Computed values

Li2EuGeS4 in I-42m / r²SCAN / Ge–S nearest-neighbor distance 2.22 angstrom / Li–S nearest-neighbor distance 2.45 angstrom / Eu–S nearest-neighbor distance 3.07 angstrom
Ba4FeRuO8 in Cmmm / r²SCAN+U / Ru–O nearest-neighbor distance 1.96 angstrom / Fe–O nearest-neighbor distance 2.00 angstrom / Ba–O nearest-neighbor distance 2.70 angstrom
PdSb2O6 in P42/mnm / r²SCAN / Sb–O nearest-neighbor distance 1.99 angstrom / Pd–O nearest-neighbor distance 2.14 angstrom
Ag3CoF6 in P21/c / r²SCAN+U / Co–F nearest-neighbor distance 1.88 angstrom / Ag–F nearest-neighbor distance 2.36 angstrom
Hg3TeS2 in Cc / r²SCAN+rVV10 / Hg–S nearest-neighbor distance 2.53 angstrom / Hg–Te nearest-neighbor distance 2.79 angstrom
NaEr(PO4)F in C2/m / r²SCAN / P–O nearest-neighbor distance 1.53 angstrom / Er–F nearest-neighbor distance 2.23 angstrom / Na–F nearest-neighbor distance 2.42 angstrom
MoO2F2 in Cmcm / r²SCAN+rVV10 / Mo–O nearest-neighbor distance 1.71 angstrom / Mo–F nearest-neighbor distance 1.85 angstrom
FeAu3O6 in C2/m / r²SCAN+U / Au–O nearest-neighbor distance 1.98 angstrom / Fe–O nearest-neighbor distance 1.99 angstrom
CdAl4O7 in C2/c / r²SCAN / Al–O nearest-neighbor distance 1.73 angstrom / Cd–O nearest-neighbor distance 2.25 angstrom
EuYSi4N7 in P63mc / r²SCAN / Si–N nearest-neighbor distance 1.70 angstrom / Y–N nearest-neighbor distance 2.30 angstrom / Eu–N nearest-neighbor distance 2.90 angstrom
GaGeSe in R-3m / r²SCAN+rVV10 / NN Ge–Ge separation 2.39 angstrom / Ga–Ge nearest-neighbor distance 2.42 angstrom / Ga–Se nearest-neighbor distance 2.49 angstrom
CdSiN2 in I-42d / r²SCAN / Si–N nearest-neighbor distance 1.75 angstrom / Cd–N nearest-neighbor distance 2.28 angstrom
TeSe2O6 in R3 / r²SCAN+rVV10 / Se–O nearest-neighbor distance 1.71 angstrom / Te–O nearest-neighbor distance 2.16 angstrom
AgCoF3 in R-3c / r²SCAN+U / Co–F nearest-neighbor distance 2.04 angstrom / Ag–F nearest-neighbor distance 2.38 angstrom
Rb2AgIrCl6 in Fm-3m / r²SCAN+rVV10 / Ir–Cl nearest-neighbor distance 2.36 angstrom / Ag–Cl nearest-neighbor distance 2.64 angstrom / Rb–Cl nearest-neighbor distance 3.54 angstrom
ordered GeTe0.5Se0.5 in Pmc21 / r²SCAN+rVV10 / Ge–Se nearest-neighbor distance 2.55 angstrom / Ge–Te nearest-neighbor distance 2.80 angstrom
Ti3O3N2 in Cm / r²SCAN / Ti–O nearest-neighbor distance 1.82 angstrom / Ti–N nearest-neighbor distance 1.97 angstrom
Sr3InP3 in Pnma / r²SCAN+rVV10 / In–P nearest-neighbor distance 2.59 angstrom / Sr–P nearest-neighbor distance 3.01 angstrom
BiCr3(BO3)4 in R32 / r²SCAN+U / B–O nearest-neighbor distance 1.37 angstrom / Cr–O nearest-neighbor distance 1.95 angstrom / Bi–O nearest-neighbor distance 2.40 angstrom
ZnCrP2O7 in P-1 / r²SCAN+U / P–O nearest-neighbor distance 1.50 angstrom / Cr–O nearest-neighbor distance 2.00 angstrom / Zn–O nearest-neighbor distance 2.02 angstrom
Ag2AlBO4 in I-4 / r²SCAN / B–O nearest-neighbor distance 1.48 angstrom / Al–O nearest-neighbor distance 1.76 angstrom / Ag–O nearest-neighbor distance 2.38 angstrom
HfTaN in P4/nmm / r²SCAN / Ta–N nearest-neighbor distance 2.16 angstrom / Hf–N nearest-neighbor distance 2.19 angstrom
ZrGeTe4 in Cmc21 / r²SCAN+rVV10 / Ge–Te nearest-neighbor distance 2.68 angstrom / NN Te–Te separation 2.74 angstrom / Zr–Ge nearest-neighbor distance 2.86 angstrom
Ca2VO4Cl in Pbcm / r²SCAN / V–O nearest-neighbor distance 1.70 angstrom / Ca–O nearest-neighbor distance 2.34 angstrom / Ca–Cl nearest-neighbor distance 2.83 angstrom